Relaxed structures from a DFT study of Cl on Sb's site in GaAlSb2 (P-4m2)

They can include metastable forms and reference structures, such as a clean host or a free molecule. Learned potentials proposed many of the starting structures, and made any amorphous part.

A periodic cell (Al12ClGa12Sb23, charge +2), relaxed in r2SCAN+rVV10:
48
Lattice="-4.3383 -8.6766 -6.1288 4.3383 -8.6766 6.1288 -8.6766 4.3383 6.1288" pbc="T T T"
Cl -4.342 -6.495 -4.172
Al -6.436 -6.501 -2.979
Al -2.237 -6.505 -2.98
Sb -2.223 -13.023 -1.56
Sb -6.472 -8.687 -1.509
Sb -2.208 -8.704 -1.511
Sb -6.476 -4.318 -1.495
Sb -2.197 -4.304 -1.515
Ga -4.35 -12.994 0.028
Ga -8.661 -4.36 0.019
Ga -4.332 -4.326 0.045
Ga -4.34 -8.684 0.052
Sb -8.672 -6.531 1.503
Sb -4.321 -6.505 1.534
Sb -0.009 -6.512 1.518
Sb -8.797 -2.176 1.509
Sb -4.323 -10.849 1.55
Sb 0.016 -10.786 1.569
Sb -4.4 -2.175 1.56
Sb -0.039 -2.229 1.567
Al -6.535 -10.848 3.021
Al -10.831 -6.493 3.035
Al -6.507 -6.494 3.043
Al -2.171 -10.838 3.099
Al -2.163 -6.505 3.082
Al -6.606 -2.179 3.065
Al -2.229 -2.169 3.09
Sb -6.444 -13.012 4.559
Sb -6.437 -8.693 4.57
Sb -2.153 -8.671 4.62
Sb 2.098 -8.662 4.567
Sb -6.509 -4.347 4.589
Sb -2.154 -4.339 4.607
Sb -6.512 -0.001 4.574
Ga -8.664 -8.277 5.849
Ga -8.677 3.92 5.826
Ga -8.674 -4.306 6.089
Ga -4.334 -4.343 6.099
Ga -8.67 -0.033 6.097
Ga -4.348 0.009 6.087
Ga -4.311 -8.67 6.152
Ga -0.015 -8.703 6.173
Sb -4.27 -6.494 7.63
Sb 0.131 -6.504 7.635
Sb -4.332 -2.165 7.592
Al -6.479 -2.164 9.135
Al -6.434 -6.512 9.162
Al -2.082 -6.529 9.158

A periodic cell (Al12ClGa12Sb23), relaxed in r2SCAN+rVV10:
48
Lattice="-4.3383 -8.6766 -6.1288 4.3383 -8.6766 6.1288 -8.6766 4.3383 6.1288" pbc="T T T"
Cl -4.348 -6.382 -3.461
Al -2.26 -10.797 -3.139
Al -6.594 -6.49 -2.755
Al -2.106 -6.47 -2.737
Sb -2.191 -13.029 -1.665
Sb -2.145 -8.757 -1.454
Sb -6.539 -8.74 -1.42
Sb -6.571 -4.247 -1.391
Sb -2.158 -4.206 -1.413
Ga -4.269 -13.017 -0.045
Ga 0.027 -8.845 0.044
Ga -4.325 -8.666 0.04
Ga -8.791 -4.31 0.041
Ga -4.36 -4.287 0.077
Ga 0.019 -4.103 0.066
Sb 0.053 -11.224 1.409
Sb -0.051 -6.491 1.404
Sb -0.025 -1.732 1.405
Sb -4.237 -10.865 1.48
Sb -8.722 -6.5 1.518
Sb -4.34 -6.494 1.546
Sb -8.845 -2.134 1.549
Sb -4.392 -2.132 1.601
Al -6.41 -10.864 2.963
Al -2.06 -10.892 3.025
Al -6.541 -6.494 3.04
Al 2.063 -6.537 2.97
Al -2.119 -2.124 3.027
Al -2.141 -6.511 3.056
Al -6.627 -2.156 3.092
Sb -6.524 -12.988 4.532
Sb -6.479 -8.71 4.504
Sb 2.135 -8.686 4.509
Sb -2.123 -8.708 4.572
Sb -6.516 -4.352 4.599
Sb -2.107 -4.318 4.558
Sb -6.531 0.032 4.608
Ga -8.713 -12.183 5.877
Ga -8.683 -9.294 5.89
Ga -4.333 -8.691 6.066
Ga 0.032 -8.696 6.124
Ga -4.297 -4.324 6.069
Ga -4.396 -0.033 6.182
Sb -4.267 -6.515 7.58
Sb 0.146 -6.503 7.641
Sb -4.345 -2.213 7.667
Al -6.475 -6.547 9.097
Al -2.097 -6.509 9.148

A periodic cell (Al12ClGa12Sb23, charge -2), relaxed in r2SCAN+rVV10 with forces of up to 0.15 eV/Å left:
48
Lattice="-4.3383 -8.6766 -6.1288 4.3383 -8.6766 6.1288 -8.6766 4.3383 6.1288" pbc="T T T"
Ga -3.997 -8.435 -5.59
Al -3.316 -6.917 -3.417
Al -2.28 -10.895 -3.148
Al -5.958 -6.712 -2.861
Sb -2.305 -4.53 -1.78
Sb -2.167 -13.006 -1.594
Sb -2.285 -8.706 -1.622
Sb -6.456 -4.42 -1.506
Sb -6.586 -8.843 -1.395
Ga -0.166 -4.37 -0.154
Ga -0.074 -8.511 -0.103
Ga -4.349 -8.781 0.038
Ga -8.65 -4.279 -0.024
Ga -4.268 -4.276 -0.04
Ga -4.236 -13.12 0.107
Cl -0.096 -14.005 1.254
Sb -4.286 -6.503 1.447
Sb -0.116 -2.252 1.443
Sb 0.09 -10.581 1.52
Sb -8.724 -6.505 1.481
Sb -0.004 -6.435 1.512
Sb -4.288 -10.915 1.594
Sb -9.048 -2.227 1.623
Sb -4.395 -2.194 1.586
Al -6.478 -6.472 2.946
Al -6.693 -2.187 2.992
Al -6.502 -10.923 3.09
Al -2.075 -10.923 3.094
Al -2.171 -6.593 3.086
Al 2.167 -6.624 3.133
Al -2.189 -2.278 3.127
Sb -6.352 -8.637 4.475
Sb -6.505 -13.063 4.633
Sb -6.518 -4.34 4.562
Sb -6.56 -0.034 4.574
Sb -2.092 -8.755 4.664
Sb -2.107 -4.447 4.67
Sb 2.414 -8.675 4.816
Ga -8.572 -8.052 5.741
Ga -4.332 -4.388 6.129
Ga -4.293 -8.776 6.203
Ga 0.136 -8.694 6.185
Ga -4.433 -0.072 6.187
Sb -4.236 -6.548 7.667
Sb -4.364 -2.243 7.697
Sb 0.35 -6.593 7.8
Al -1.986 -6.52 9.178
Al -6.397 -6.476 9.277

A periodic cell (Al12ClGa12Sb23, charge -4), relaxed in r2SCAN+rVV10 with forces of up to 0.19 eV/Å left:
48
Lattice="-4.3383 -8.6766 -6.1288 4.3383 -8.6766 6.1288 -8.6766 4.3383 6.1288" pbc="T T T"
Cl -5.139 -7.054 -3.564
Al -2.277 -10.897 -2.982
Al -7.046 -6.561 -2.656
Sb -2.205 -8.496 -1.78
Sb -2.193 -4.468 -1.769
Sb -6.506 -4.27 -1.474
Sb -1.949 -13.057 -1.424
Sb -6.725 -8.814 -1.29
Ga -4.233 -12.996 -0.096
Ga -4.296 -8.632 -0.124
Ga -4.231 -4.345 -0.085
Ga -0.156 -8.693 -0.023
Ga -8.648 -4.303 0.036
Ga -0.15 -4.199 -0.024
Sb 0.029 -10.982 1.391
Sb -4.274 -10.808 1.425
Sb 0.046 -1.922 1.421
Sb -4.32 -6.494 1.488
Sb 0.034 -6.45 1.454
Sb -4.28 -2.19 1.502
Sb -8.616 -2.13 1.531
Sb -8.726 -6.499 1.592
Al -11.214 -2.108 2.336
Al -6.392 -10.853 3.017
Al -2.089 -10.849 2.973
Al -2.119 -6.497 3.015
Al -2.082 -2.112 3.022
Al 2.084 -10.777 3.095
Al -6.481 -6.548 3.064
Al -6.454 -2.195 3.059
Al 2.083 -6.55 3.186
Sb -6.358 -13.06 4.48
Sb -2.042 -8.685 4.537
Sb -6.452 -8.716 4.59
Sb -6.542 -4.361 4.613
Sb -2.138 -4.316 4.561
Sb -6.555 -0.021 4.622
Sb 2.442 -8.677 4.726
Ga -4.227 -8.706 6.044
Ga 0.168 -8.714 6.064
Ga -4.327 -4.356 6.126
Ga -4.517 -0.094 6.347
Ga -8.162 -12.19 6.355
Ga -8.333 -9.441 6.551
Sb -4.387 -6.551 7.629
Sb -0.065 -6.525 7.563
Sb -4.386 -2.28 7.794
Al -2.184 -6.561 9.132

A periodic cell (Al12ClGa12Sb23, charge -3, atomic moments summing to 0.5 μB), relaxed in r2SCAN+rVV10 with forces of up to 0.21 eV/Å left:
48
Lattice="-4.3383 -8.6766 -6.1288 4.3383 -8.6766 6.1288 -8.6766 4.3383 6.1288" pbc="T T T"
Cl -5.068 -6.992 -3.567
Al -2.24 -10.914 -2.955
Al -7.008 -6.547 -2.655
Sb -2.231 -8.492 -1.781
Sb -2.232 -4.41 -1.709
Sb -6.529 -4.259 -1.459
Sb -1.888 -13.08 -1.36
Sb -6.718 -8.806 -1.307
Ga -4.209 -13.02 -0.079
Ga -0.136 -8.656 -0.063
Ga -4.31 -8.637 -0.111
Ga -8.702 -4.331 0.013
Ga -4.279 -4.333 -0.041
Ga -0.131 -4.214 -0.02
Sb 0.039 -10.908 1.424
Sb -4.267 -10.82 1.421
Sb -4.324 -6.504 1.495
Sb 0.034 -6.447 1.471
Sb -8.701 -2.152 1.5
Sb -4.323 -2.178 1.52
Sb 0.046 -1.965 1.462
Sb -8.742 -6.52 1.567
Al -11.248 -1.994 2.405
Al -6.403 -10.889 2.986
Al -2.101 -10.845 2.986
Al -6.506 -6.55 3.038
Al -2.124 -6.494 3.023
Al -6.525 -2.205 3.049
Al -2.115 -2.121 3.033
Al 2.124 -10.758 3.094
Al 2.115 -6.537 3.189
Sb -6.382 -13.103 4.435
Sb -6.427 -8.734 4.539
Sb -2.032 -8.682 4.539
Sb -6.54 -4.376 4.59
Sb -2.118 -4.322 4.572
Sb -6.572 -0.038 4.608
Sb 2.439 -8.669 4.731
Ga -4.227 -8.725 6.02
Ga 0.171 -8.719 6.07
Ga -4.325 -4.372 6.11
Ga -8.209 -12.313 6.306
Ga -4.52 -0.113 6.315
Ga -8.157 -9.244 6.608
Sb -4.381 -6.575 7.6
Sb -0.036 -6.544 7.574
Sb -4.388 -2.292 7.763
Al -2.182 -6.601 9.098

A periodic cell (Al12ClGa12Sb23, charge -1, atomic moments summing to 0.5 μB), relaxed in r2SCAN+rVV10 with forces of up to 0.11 eV/Å left:
48
Lattice="-4.3383 -8.6766 -6.1288 4.3383 -8.6766 6.1288 -8.6766 4.3383 6.1288" pbc="T T T"
Cl -4.354 -6.423 -3.369
Al -2.264 -10.822 -3.135
Al -6.62 -6.486 -2.767
Al -2.093 -6.469 -2.747
Sb -2.124 -13.011 -1.642
Sb -2.134 -8.756 -1.462
Sb -6.552 -8.742 -1.434
Sb -6.568 -4.229 -1.423
Sb -2.136 -4.193 -1.448
Ga -4.242 -13.001 -0.082
Ga -4.327 -8.672 0.025
Ga -8.803 -4.309 -0.003
Ga -4.343 -4.281 0.034
Ga 0.025 -8.811 0.068
Ga 0.025 -4.148 0.07
Sb 0.042 -11.15 1.399
Sb -0.028 -6.488 1.438
Sb -0.032 -1.827 1.413
Sb -4.263 -10.865 1.487
Sb -8.724 -6.486 1.505
Sb -4.335 -6.481 1.512
Sb -8.849 -2.131 1.519
Sb -4.395 -2.13 1.572
Al -6.429 -10.859 2.993
Al -2.064 -10.851 3.007
Al -6.529 -6.495 3.022
Al -2.149 -6.503 3.049
Al 2.084 -6.523 3.009
Al -2.136 -2.145 3.023
Al -6.629 -2.154 3.069
Sb -6.556 -13.015 4.522
Sb -6.518 -8.685 4.5
Sb 2.192 -8.69 4.514
Sb -2.137 -8.691 4.576
Sb -6.529 -4.345 4.588
Sb -2.121 -4.32 4.568
Sb -6.532 0.037 4.585
Ga -8.662 -9.355 6.047
Ga -4.368 -8.667 6.04
Ga -8.699 -12.28 6.068
Ga 0.063 -8.701 6.077
Ga -4.315 -4.325 6.077
Ga -4.406 -0.03 6.179
Sb -4.279 -6.514 7.585
Sb 0.159 -6.506 7.594
Sb -4.35 -2.207 7.667
Al -6.504 -6.502 9.086
Al -2.072 -6.497 9.119

A periodic cell (Al12ClGa12Sb23, charge +1, atomic moments summing to 0.4 μB), relaxed in r2SCAN+rVV10 with forces of up to 0.19 eV/Å left:
48
Lattice="-4.3383 -8.6766 -6.1288 4.3383 -8.6766 6.1288 -8.6766 4.3383 6.1288" pbc="T T T"
Cl -4.347 -6.341 -3.96
Al -6.481 -6.479 -2.914
Al -2.208 -6.491 -2.924
Sb -2.226 -13.043 -1.606
Sb -6.485 -8.706 -1.513
Sb -2.2 -8.726 -1.526
Sb -6.505 -4.288 -1.46
Sb -2.181 -4.296 -1.487
Ga -4.329 -13.008 0.007
Ga -4.341 -8.69 0.035
Ga -8.719 -4.344 0.005
Ga -4.337 -4.32 0.056
Sb -4.315 -10.856 1.529
Sb 0.02 -10.873 1.528
Sb -8.687 -6.524 1.492
Sb -4.323 -6.512 1.529
Sb -0.017 -6.533 1.488
Sb -8.811 -2.168 1.515
Sb -0.026 -2.161 1.483
Sb -4.384 -2.155 1.552
Al -6.507 -10.886 3.028
Al -10.868 -6.506 3.002
Al -6.517 -6.5 3.03
Al -2.154 -10.844 3.076
Al -2.157 -6.514 3.074
Al -6.596 -2.176 3.056
Al -2.178 -2.175 3.051
Sb -6.491 -13.054 4.543
Sb -6.454 -8.702 4.542
Sb 2.165 -8.716 4.536
Sb -2.148 -8.681 4.614
Sb -6.514 -4.351 4.581
Sb -2.151 -4.337 4.595
Sb -6.515 -0.003 4.57
Ga -8.685 -8.414 5.862
Ga -4.327 -8.672 6.128
Ga 0.041 -8.707 6.11
Ga -8.683 -4.355 6.098
Ga -4.332 -4.335 6.101
Ga -8.664 -0.011 6.123
Ga -4.353 -0.014 6.101
Sb -4.268 -6.503 7.618
Sb 0.156 -6.528 7.614
Sb -4.334 -2.175 7.621
Al -6.447 -6.539 9.144
Al -2.064 -6.534 9.136
Al -6.514 -2.215 9.136
Ga -4.334 -4.401 12.149

A periodic cell (Al12ClGa12Sb23, charge +2), relaxed in r2SCAN+rVV10 with forces of up to 0.20 eV/Å left:
48
Lattice="-4.3383 -8.6766 -6.1288 4.3383 -8.6766 6.1288 -8.6766 4.3383 6.1288" pbc="T T T"
Cl -4.346 -6.401 -4.181
Al -6.448 -6.479 -2.981
Al -2.257 -6.491 -2.993
Sb -2.235 -13.035 -1.579
Sb -6.479 -8.681 -1.536
Sb -2.223 -8.699 -1.537
Sb -6.492 -4.304 -1.491
Sb -2.203 -4.306 -1.514
Ga -4.353 -8.685 0.032
Ga -8.682 -4.351 0.014
Ga -4.343 -4.327 0.05
Sb -4.329 -10.853 1.524
Sb 0.001 -10.806 1.544
Sb -8.69 -6.531 1.484
Sb -4.333 -6.515 1.526
Sb -0.021 -6.531 1.497
Sb -8.813 -2.172 1.507
Sb -4.407 -2.166 1.548
Sb -0.041 -2.228 1.549
Al -6.535 -10.861 3.003
Al -10.84 -6.496 3.023
Al -6.525 -6.511 3.027
Al -2.179 -10.839 3.079
Al -2.17 -6.505 3.067
Al -6.614 -2.184 3.053
Al -2.233 -2.166 3.069
Sb -6.455 -13.028 4.537
Sb 2.1 -8.672 4.543
Sb -6.455 -8.711 4.559
Sb -2.163 -8.672 4.603
Sb -6.527 -4.359 4.567
Sb -2.171 -4.335 4.589
Sb -6.52 -0.007 4.563
Ga -8.683 3.909 5.807
Ga -8.683 -8.324 5.852
Ga -4.321 -8.676 6.136
Ga -0.017 -8.703 6.148
Ga -8.693 -4.325 6.071
Ga -4.354 -4.344 6.081
Ga -0.027 -4.325 6.136
Ga -8.677 -0.043 6.094
Ga -4.352 0.001 6.075
Sb -4.282 -6.497 7.612
Sb 0.136 -6.511 7.617
Sb -4.337 -2.173 7.583
Al -6.453 -6.528 9.14
Al -2.084 -6.543 9.131
Al -6.492 -2.172 9.114

A periodic cell (Al12ClGa12Sb23, charge +1, atomic moments summing to 0.5 μB), relaxed in r2SCAN+rVV10 with forces of up to 0.15 eV/Å left:
48
Lattice="-4.3383 -8.6766 -6.1288 4.3383 -8.6766 6.1288 -8.6766 4.3383 6.1288" pbc="T T T"
Al -2.227 -6.465 -2.959
Al -6.48 -6.449 -2.952
Sb -2.222 -13.053 -1.591
Sb -6.475 -8.681 -1.541
Sb -2.215 -8.707 -1.549
Sb -6.517 -4.281 -1.459
Sb -2.177 -4.288 -1.485
Ga -4.342 -13.005 0.004
Ga -4.341 -8.675 0.026
Ga -8.731 -4.342 -0.004
Ga -4.34 -4.314 0.048
Sb -4.321 -10.847 1.519
Sb 0.014 -10.828 1.537
Sb -8.696 -6.524 1.486
Sb -4.331 -6.506 1.53
Sb -0.019 -6.529 1.487
Sb -8.814 -2.166 1.504
Sb -4.387 -2.152 1.548
Sb -0.025 -2.163 1.48
Cl -0.01 -14.801 2.093
Al -6.512 -10.9 3.021
Al -10.871 -6.514 3.009
Al -6.531 -6.515 3.029
Al -6.603 -2.18 3.046
Al -2.178 -2.168 3.043
Al -2.167 -10.839 3.073
Al -2.162 -6.508 3.069
Sb -6.507 -13.06 4.547
Sb -6.46 -8.72 4.55
Sb 2.177 -8.707 4.549
Sb -2.15 -8.675 4.606
Sb -6.516 -4.356 4.568
Sb -2.156 -4.33 4.587
Sb -6.52 -0.006 4.561
Ga -8.683 -8.378 5.88
Ga -4.322 -8.67 6.124
Ga 0.041 -8.707 6.102
Ga -8.686 -4.334 6.076
Ga -4.337 -4.335 6.09
Ga -8.659 -0.007 6.124
Ga -4.351 -0.003 6.08
Sb -4.277 -6.5 7.612
Sb 0.137 -6.525 7.606
Sb -4.333 -2.17 7.603
Al -6.445 -6.524 9.149
Al -2.077 -6.534 9.135
Al -6.508 -2.219 9.13
Ga -4.329 -4.337 12.207

A periodic cell (Al12ClGa12Sb23), relaxed in r2SCAN+rVV10 with forces of up to 0.13 eV/Å left:
48
Lattice="-4.3383 -8.6766 -6.1288 4.3383 -8.6766 6.1288 -8.6766 4.3383 6.1288" pbc="T T T"
Ga -5.045 -8.392 -5.358
Al -6.321 -6.933 -3.458
Sb -6.427 -4.639 -1.802
Sb -6.537 -8.813 -1.568
Sb -2.206 -8.611 -1.586
Sb -2.141 -13.018 -1.491
Sb -2.101 -4.285 -1.491
Ga -8.665 -4.451 -0.232
Ga -4.376 -4.389 -0.111
Ga -4.381 -8.728 -0.029
Sb -8.56 -2.274 1.393
Sb -4.314 -2.223 1.445
Sb -4.366 -10.904 1.509
Sb 0.035 -10.683 1.54
Sb -8.663 -6.517 1.468
Sb -4.319 -6.532 1.45
Sb 0.034 -6.448 1.54
Sb -0.002 -2.168 1.594
Cl 0.676 -14.395 1.676
Al -2.176 -10.998 3.011
Al -2.174 -6.612 3.026
Al -6.48 -6.479 2.989
Al -6.454 -2.166 3.017
Al -10.623 -2.047 3.039
Al -6.517 -10.961 3.121
Al -10.804 -6.488 3.069
Al -2.188 -2.352 3.088
Sb -2.213 -8.805 4.532
Sb -6.395 -8.667 4.508
Sb -2.189 -4.494 4.622
Sb -6.494 -4.331 4.566
Sb -6.489 0.006 4.577
Sb 2.15 -8.639 4.672
Sb -6.788 -12.947 4.876
Ga -8.541 -8.278 5.927
Ga -4.304 -8.696 6.146
Ga -0.097 -8.688 6.087
Ga -4.355 -4.386 6.143
Ga -0.012 -4.404 6.148
Ga -8.681 -4.212 6.065
Ga -4.339 -0.04 6.128
Ga -8.622 0.057 6.148
Sb -4.317 -2.208 7.647
Sb -0.055 -6.554 7.683
Sb -4.31 -6.531 7.68
Al -6.46 -6.46 9.23
Al -6.462 -2.174 9.212
Al -2.204 -6.38 9.338

A periodic cell (Al12ClGa12Sb23), relaxed in r2SCAN+rVV10 with forces of up to 0.16 eV/Å left:
48
Lattice="-4.3383 -8.6766 -6.1288 4.3383 -8.6766 6.1288 -8.6766 4.3383 6.1288" pbc="T T T"
Cl -4.911 -7.253 -4.3
Al -6.695 -6.642 -2.982
Al -2.145 -10.852 -2.948
Sb -2.264 -8.441 -1.76
Sb -6.478 -4.371 -1.593
Sb -2.221 -4.254 -1.592
Sb -6.599 -8.751 -1.421
Sb -1.877 -12.986 -1.304
Ga -4.225 -12.97 -0.077
Ga -4.312 -8.638 -0.054
Ga -0.044 -4.375 -0.056
Ga -8.645 -4.354 -0.013
Ga -4.343 -4.341 -0.014
Sb 0.003 -10.791 1.441
Sb -4.314 -10.815 1.479
Sb -8.706 -6.496 1.54
Sb -4.344 -6.498 1.512
Sb 0.009 -6.516 1.495
Sb -4.368 -2.168 1.505
Sb -8.67 -2.142 1.455
Sb 0.005 -2.283 1.599
Al -11.054 -1.818 2.653
Al -2.139 -10.851 3.015
Al -6.489 -10.777 3.035
Al 2.122 -10.71 3.048
Al -2.158 -6.482 3.032
Al -6.517 -6.46 3.055
Al 2.156 -6.341 3.124
Al -2.221 -2.18 3.08
Al -6.532 -2.128 3.056
Sb -2.102 -8.669 4.537
Sb -6.499 -12.942 4.612
Sb -6.449 -8.631 4.585
Sb 2.115 -8.57 4.611
Sb -6.505 -4.293 4.583
Sb -2.139 -4.344 4.608
Sb -6.524 0.042 4.59
Ga -4.249 -8.659 6.044
Ga -8.767 -4.275 5.978
Ga -8.726 3.997 5.978
Ga -4.328 -4.337 6.128
Ga -0.024 -8.662 6.16
Ga -4.418 -0.026 6.211
Ga -7.877 -8.924 6.845
Sb -4.365 -6.509 7.636
Sb -0.055 -6.457 7.618
Sb -4.37 -2.199 7.696
Al -2.208 -6.456 9.192

A periodic cell (Al12ClGa12Sb23), relaxed in r2SCAN+rVV10 with forces of up to 0.12 eV/Å left:
48
Lattice="-4.3383 -8.6766 -6.1288 4.3383 -8.6766 6.1288 -8.6766 4.3383 6.1288" pbc="T T T"
Al -2.538 -6.912 -3.555
Al -2.211 -10.98 -3.089
Al -6.649 -6.374 -2.974
Sb -2.246 -4.592 -1.759
Sb -2.225 -8.759 -1.6
Sb -6.467 -8.651 -1.592
Sb -2.202 -13.108 -1.515
Sb -6.496 -4.264 -1.437
Ga -4.33 -8.679 -0.008
Ga -4.249 -4.358 -0.038
Ga -8.664 -4.327 -0.004
Ga -12.406 -4.143 0.594
Sb 0.003 -2.287 1.434
Sb -4.333 -10.837 1.523
Sb -8.696 -6.526 1.502
Sb -4.33 -6.518 1.516
Sb 0.019 -6.512 1.524
Sb -8.762 -2.191 1.527
Sb -4.33 -2.184 1.487
Sb 0.052 -10.706 1.617
Cl -0.489 -14.394 1.869
Al -6.52 -6.546 3.044
Al -6.528 -2.221 3.017
Al -2.139 -2.169 3.013
Al -6.512 -10.904 3.061
Al -2.176 -10.82 3.085
Al -2.161 -6.512 3.062
Al 2.249 -10.842 3.205
Sb -6.464 -13.064 4.583
Sb -6.47 -8.729 4.613
Sb -2.12 -8.66 4.625
Sb -6.505 -4.373 4.576
Sb -2.171 -4.323 4.579
Sb -6.512 -0.057 4.556
Sb 2.488 -8.68 4.845
Ga -8.694 -8.292 5.978
Ga -8.761 -0.113 5.977
Ga 0.134 -8.696 6.079
Ga -8.707 -4.286 6.062
Ga -4.331 -4.346 6.119
Ga -4.335 -0.003 6.083
Ga -4.296 -8.687 6.16
Ga -0.033 -4.335 6.15
Sb -0.014 -6.529 7.624
Sb -4.33 -2.17 7.627
Sb -4.346 -6.509 7.654
Al -2.172 -6.553 9.18
Al -6.464 -2.318 9.236

A periodic cell (Al12ClGa12Sb23, charge -2), relaxed in r2SCAN+rVV10 with forces of up to 0.22 eV/Å left:
48
Lattice="-4.3383 -8.6766 -6.1288 4.3383 -8.6766 6.1288 -8.6766 4.3383 6.1288" pbc="T T T"
Cl -5.226 -6.881 -3.914
Al -2.184 -10.979 -2.899
Al -7.013 -6.513 -2.674
Sb -2.298 -8.533 -1.802
Sb -2.29 -4.496 -1.817
Sb -6.483 -4.261 -1.45
Sb -1.855 -13.121 -1.279
Sb -6.676 -8.76 -1.329
Ga -0.146 -8.654 -0.125
Ga -4.305 -8.645 -0.067
Ga -0.162 -4.369 -0.111
Ga -4.207 -13.013 -0.026
Ga -8.664 -4.302 -0.005
Ga -4.23 -4.32 -0.039
Ga -12.306 -4.142 0.431
Sb -4.286 -10.818 1.471
Sb 0.058 -10.795 1.511
Sb -4.297 -6.482 1.49
Sb 0.047 -6.514 1.497
Sb -4.355 -2.167 1.526
Sb 0.043 -2.223 1.545
Sb -8.78 -2.129 1.483
Sb -8.747 -6.492 1.551
Al -11.439 -2.163 2.066
Al -6.454 -10.833 3.006
Al -2.122 -10.832 3.03
Al -6.495 -6.479 2.991
Al -2.119 -6.488 3.038
Al -6.579 -2.171 3.035
Al -2.165 -2.124 3.067
Al 2.171 -10.741 3.178
Al 2.173 -6.579 3.233
Sb -6.37 -13.055 4.436
Sb -6.392 -8.647 4.503
Sb -2.006 -8.66 4.567
Sb -6.535 -4.337 4.573
Sb -2.109 -4.319 4.595
Sb -6.576 -0.013 4.593
Sb 2.536 -8.673 4.861
Ga -4.215 -8.692 6.031
Ga 0.199 -8.693 6.107
Ga -4.325 -4.351 6.111
Ga -4.5 -0.069 6.277
Ga -8.087 -8.914 6.591
Sb -4.419 -6.542 7.603
Sb -0.098 -6.525 7.616
Sb -4.391 -2.249 7.733
Al -2.249 -6.565 9.113

A periodic cell (Al12ClGa12Sb23, charge -2), relaxed in r2SCAN+rVV10 with forces of up to 0.24 eV/Å left:
48
Lattice="-4.3383 -8.6766 -6.1288 4.3383 -8.6766 6.1288 -8.6766 4.3383 6.1288" pbc="T T T"
Cl -4.782 -7.121 -3.376
Al -2.293 -10.843 -3.037
Al -6.846 -6.579 -2.716
Sb -2.185 -8.509 -1.701
Sb -2.233 -4.257 -1.567
Sb -1.927 -13.008 -1.461
Sb -6.548 -4.277 -1.478
Sb -6.698 -8.807 -1.309
Ga -4.196 -13.008 -0.124
Ga -4.309 -8.654 -0.075
Ga -0.092 -8.764 -0.04
Ga -8.723 -4.345 0.017
Ga -4.355 -4.34 0.019
Ga -0.075 -4.164 -0.005
Sb 0.038 -11.126 1.35
Sb -4.243 -10.844 1.423
Sb -0.033 -6.459 1.408
Sb -0.019 -1.839 1.39
Sb -4.368 -6.525 1.532
Sb -8.661 -2.161 1.507
Sb -8.75 -6.514 1.566
Sb -4.348 -2.176 1.551
Al -11.029 -1.873 2.76
Al -6.387 -10.865 2.975
Al -2.058 -10.864 2.967
Al 2.109 -10.791 2.982
Al -2.146 -6.483 3.023
Al -2.126 -2.117 3.034
Al -6.551 -6.535 3.081
Al 2.037 -6.432 3.089
Al -6.523 -2.181 3.096
Sb -6.464 -13.034 4.509
Sb -2.058 -8.687 4.516
Sb 2.189 -8.643 4.537
Sb -6.442 -8.749 4.568
Sb -6.521 -4.363 4.618
Sb -2.117 -4.316 4.57
Sb -6.548 0.007 4.615
Ga -8.629 -12.237 5.938
Ga -4.229 -8.729 6.016
Ga 0.071 -8.719 6.102
Ga -4.308 -4.361 6.12
Ga -4.499 -0.104 6.314
Ga -7.896 -9.7 6.661
Sb -4.327 -6.574 7.599
Sb 0.037 -6.513 7.585
Sb -4.388 -2.282 7.77
Al -2.139 -6.538 9.13

A periodic cell (Al12ClGa12Sb23, charge -2, atomic moments summing to 1 μB), relaxed in r2SCAN+rVV10 with forces of up to 0.22 eV/Å left:
48
Lattice="-4.3383 -8.6766 -6.1288 4.3383 -8.6766 6.1288 -8.6766 4.3383 6.1288" pbc="T T T"
Cl -5.389 -6.829 -4.08
Al -2.159 -10.925 -2.91
Al -7.041 -6.529 -2.682
Sb -2.227 -8.481 -1.815
Sb -2.235 -4.516 -1.799
Sb -6.485 -4.282 -1.44
Sb -1.906 -13.109 -1.327
Sb -6.626 -8.757 -1.34
Ga -0.119 -8.679 -0.097
Ga -4.251 -8.627 -0.091
Ga -4.211 -4.335 -0.06
Ga -0.139 -4.34 -0.088
Ga -4.221 -13.027 -0.014
Ga -8.631 -4.295 0.06
Ga -12.547 -4.088 0.247
Sb -4.254 -10.809 1.446
Sb 0.06 -10.884 1.498
Sb -4.284 -6.487 1.496
Sb 0.049 -6.511 1.504
Sb -4.31 -2.186 1.519
Sb 0.082 -2.155 1.539
Sb -8.701 -6.505 1.578
Sb -8.757 -2.137 1.559
Al -11.458 -2.144 2.16
Al -2.108 -10.856 3.033
Al -6.406 -10.818 3.002
Al -6.461 -6.486 3.027
Al -2.112 -6.499 3.049
Al -6.526 -2.173 3.039
Al -2.126 -2.122 3.058
Al 2.153 -10.788 3.154
Al 2.165 -6.555 3.19
Sb -6.337 -13.019 4.493
Sb -6.371 -8.657 4.537
Sb -2.018 -8.677 4.579
Sb -6.514 -4.334 4.594
Sb -2.098 -4.321 4.592
Sb -6.542 -0.022 4.625
Sb 2.435 -8.666 4.801
Ga -4.207 -8.721 6.078
Ga 0.153 -8.687 6.145
Ga -4.308 -4.346 6.114
Ga -4.445 -0.068 6.283
Ga -8.235 -9.026 6.464
Sb -4.419 -6.536 7.615
Sb -0.178 -6.515 7.657
Sb -4.358 -2.25 7.745
Al -2.302 -6.548 9.183
